Calculated properties

We ran r2SCAN on an In atom (neighbours O at 2.04, 2.07, 2.14, 2.16 and 2.23 Å; nearest metal Ga at 2.98 Å) in low-density non-crystalline InGaZnO4 (mass density 4.75 g/cm³) (non-defective cell, melt-quench realization 8) (remark: not checked against measurements; a learned potential made the glass) and found that its initial-state ΔBE(In 1s) vs. the In mean in the defect-free film is -0.14 eV.